When Ag2HgSiSeTe3 in Cm, no. 8 is calculated with r2SCAN, the theoretical band gap is 0.45 eV.

When a neutral vacancy on the gold sublattice (next to 8 Au, 1 Hf and 3 In) in HfAu6In in C2/m, no. 12 (supercell of 32 atoms) is calculated with WC, the density of states within about 0.4 eV of the Fermi level is 0.278 states/eV per atom.

When ordered ScPtGa1.5Al0.5 in Cm, no. 8 is calculated with PBEsol, the volume is 16.7 Å³ per atom.

We ran r2SCAN on Cu substituting for B in cubic BAs in F-43m (1 in 27) (remark: doubtful) and found that its substitution energy is 2.18 eV.

When IrSbTe(001) surface in P2_13, no. 198 (9.6 Å thick) is calculated with LDA, the electron affinity is 4.82 eV.

When ScHfPt6 in P4/mmm, no. 123 is calculated with PBEsol, the density of states within about 0.4 eV of the Fermi level is 0.440 states/eV per atom.

We ran SevenNet-0+D3(BJ) (machine-learned potential) on a silicon atom occupying a gallium lattice site in V3Ga2C in P4_132, no. 213 (1 out of 8) and found that its substitution energy is -0.47 eV.

We ran BEEF-vdW on PtAuAg2 in R-3m, no. 166 (remark: doubtful) and found that its density of states within about 0.4 eV of the Fermi level is 0.380 states/eV per atom.